First-principles data

Within DFT-PBEsol, a (110)-oriented film of HfNiSi (thickness: approx. 10 Å, indexing: ordered cell) is found to have a WF of 4.08 eV.

Within DFT (LDA), the (001) facet of As₂Pd [C2/c, No. 15] (slab thickness = 13.3 Å) is found to have a WF of 4.91 eV.

Within DFT-PBE, a (110) film of SrHg (about 8 Å thick) is found to have a WF of 2.82 eV.

Within DFT (LDA), the (100) facet of MnP [Pnma, No. 62] (slab thickness = 7.7 Å) is found to have a WF of 4.88 eV.